Simulation summary

compound; symmetry; case; method; result
Sr2Mg2CuP3; P63/mmc; -; r2SCAN, averaged at 300 K; direction-averaged hole mass 0.451 m₀
KPb2SbTe4; R-3m; -; r2SCAN+rVV10; "frequency of the lowest-lying optical mode 31 1/cm; highest Γ-point phonon frequency including LO–TO splitting 161 1/cm"
PaRuSn; C2/m; -; DFT-r2SCAN; electron velocity at the Fermi level 1.62 10⁵ m/s
O4ScTa; Cmmm; -; DFT-r2SCAN; theoretical minimum vertical gap between the valence and conduction bands 3.13 eV
InNaTe4Zn2; Pmn21; temperature: 300; Boltzmann equation in PET-MAD, on a structure that the potential relaxed and DFT didn't; "mean LTC at 300 K (phonon Boltzmann equation, machine-learned force field) 1.77 W m⁻¹ K⁻¹; lattice thermal conductivity (LTC) along the highest-LTC direction, MLFF-based BTE, 300 K 2.01 W m⁻¹ K⁻¹; lowest principal lattice thermal conductivity (LTC) at 300 K from a phonon BTE calculation with a machine learning potential (MLP) 1.48 W m⁻¹ K⁻¹; max-to-min anisotropy ratio of the phonon thermal conductivity at 300 K from BTE calculations with a machine-learned force field 1.36; average isotopically pure lattice thermal conductivity at 300 K (BTE, machine-learning potential) 1.79 W m⁻¹ K⁻¹; MLIP-predicted mean relative line width of the phonon modes at 300 K from the Peierls-Boltzmann equation 1.8 %"
CInSc2 MAX phase; -; -; r2SCAN+rVV10; formation energy -0.69 eV/atom
CeReN3; Pm-3m; -; DFT-r2SCAN; average volume per atom 12.1 A^3/atom
Br3LaO; P21; -; r2SCAN+rVV10 with independent particles and HSE06's gap, at 589 nm; "optical birefringence at λ = 589 nm (provided ħω is below the direct bandgap) 0.952; n at 589 nm (for ħω < direct E_g) 2.40"
CsSnBr2Cl; P4/mmm; -; r2SCAN+rVV10 with independent particles and HSE06's gap; "ion-clamped dielectric constant within the independent-particle approximation (IPA) 6.10; spread of the absorption onset energy E_onset between polarisations 0.36 eV; optical absorption coefficient α at 589 nm 12.05 per μm"
ClHg3S4Sb; R3; -; r2SCAN+rVV10; "volumetric mass density 6.25 g/cm^3; energy relative to competing phases 94 meV/atom; cohesive energy E_c 2.37 eV/atom"
GePbS4Sn2; R3m; -; DFT-r2SCAN; formation energy -0.38 eV/atom
I5NSc4; C2/m; -; r2SCAN+rVV10; "volumetric mass density 5.06 g/cm^3; energy relative to competing phases 48 meV/atom; cohesive energy E_c 4.25 eV/atom; DOS(E_F) 0.18 per eV per atom"